r2SCAN meta-GGA predicts that In2 Mg2 Se5 (C2) has a high-frequency dielectric constant ε∞ (r2SCAN) of 5.60.
r2SCAN meta-GGA predicts that F2 O1 Th1 (P-3c1) has a high-frequency dielectric constant ε∞ (r2SCAN) of 3.62.
r2SCAN meta-GGA predicts that Au2 Cs4 O1 (I-42m) has a high-frequency dielectric constant ε∞ (r2SCAN) of 4.69.
r2SCAN meta-GGA predicts that Ag1 P2 (P21/c) has a high-frequency dielectric constant ε∞ (r2SCAN) of 12.75.
r2SCAN meta-GGA predicts that Cs2 F6 Pt1 (P-3m1) has a high-frequency dielectric constant ε∞ (r2SCAN) of 2.35.
r2SCAN meta-GGA predicts that Cd3ZnS4 (P-43m) has a high-frequency dielectric constant ε∞ (r2SCAN) of 5.52.
r2SCAN meta-GGA predicts that Mg2CO4 (Fd-3m) has a high-frequency dielectric constant ε∞ (r2SCAN) of 3.18.
r2SCAN meta-GGA gives Bi2 Br3 Cu1 O2 (Cmcm) a high-frequency dielectric constant ε∞ (r2SCAN) of 5.84.
r2SCAN meta-GGA predicts that Cl1 K2 Lu1 Te2 (P63/mmc) has a high-frequency dielectric constant ε∞ (r2SCAN) of 4.66.
r2SCAN meta-GGA gives Be3 S6 Sc2 (P2/m) a high-frequency dielectric constant ε∞ (r2SCAN) of 6.46.
r2SCAN meta-GGA gives Be1 F4 Li2 (Cm) a high-frequency dielectric constant ε∞ (r2SCAN) of 1.93.
r2SCAN meta-GGA predicts that La2 O7 Pb2 (Cmc21) has a high-frequency dielectric constant ε∞ (r2SCAN) of 5.55.
r2SCAN meta-GGA predicts that BaAgSF (P4/nmm) has a high-frequency dielectric constant ε∞ (r2SCAN) of 4.70.
r2SCAN meta-GGA gives Al1 Ca1 F6 Li1 (P312) a high-frequency dielectric constant ε∞ (r2SCAN) of 1.98.
r2SCAN meta-GGA gives Na2 Se3 Sn1 (Cc) a high-frequency dielectric constant ε∞ (r2SCAN) of 5.34.
r2SCAN meta-GGA gives F6 Si1 Sr1 (F-43m) a high-frequency dielectric constant ε∞ (r2SCAN) of 1.91.
r2SCAN meta-GGA predicts that rhombohedral CsGeBr3 (R3m) has a high-frequency dielectric constant ε∞ (r2SCAN) of 5.07.
r2SCAN meta-GGA predicts that alpha-Rh2O3 has a high-frequency dielectric constant ε∞ (r2SCAN) of 14.22.
r2SCAN meta-GGA predicts that Ag1 Cu4 Lu1 S4 (P2/c) has a high-frequency dielectric constant ε∞ (r2SCAN) of 9.54.
r2SCAN meta-GGA predicts that Bi1 I1 O2 Sr1 (Cmcm) has a high-frequency dielectric constant ε∞ (r2SCAN) of 4.55.
r2SCAN meta-GGA predicts that Al1 Rb1 Se2 (I-42d) has a high-frequency dielectric constant ε∞ (r2SCAN) of 4.32.
r2SCAN meta-GGA gives Ba1 N4 P2 (Ima2) a high-frequency dielectric constant ε∞ (r2SCAN) of 4.27.
r2SCAN meta-GGA predicts that Al3 F12 H6 Li1 O2 (R-3m) has a high-frequency dielectric constant ε∞ (r2SCAN) of 1.87.
r2SCAN meta-GGA gives CaAlBO4 (Pnma) a high-frequency dielectric constant ε∞ (r2SCAN) of 2.94.
r2SCAN meta-GGA predicts that F7 Tl1 Y2 (Cmmm) has a high-frequency dielectric constant ε∞ (r2SCAN) of 2.41.
r2SCAN meta-GGA gives Br2 Cl6 Hf1 Th1 (C2) a high-frequency dielectric constant ε∞ (r2SCAN) of 3.58.
r2SCAN meta-GGA predicts that Ba3SiO3 (I-42m) has a high-frequency dielectric constant ε∞ (r2SCAN) of 7.72.
r2SCAN meta-GGA predicts that Cl2 Cs2 O4 Os1 (R3m) has a high-frequency dielectric constant ε∞ (r2SCAN) of 2.54.
r2SCAN meta-GGA gives MgP4 (P21/c) a high-frequency dielectric constant ε∞ (r2SCAN) of 9.14.
r2SCAN meta-GGA predicts that Ga1 Na1 S2 Se2 (P1) has a high-frequency dielectric constant ε∞ (r2SCAN) of 5.85.
r2SCAN meta-GGA predicts that beta-NaFeO2-type MgSnN2 has a high-frequency dielectric constant ε∞ (r2SCAN) of 5.46.
r2SCAN meta-GGA predicts that B6 Cu1 Si1 (Aea2) has a high-frequency dielectric constant ε∞ (r2SCAN) of 10.89.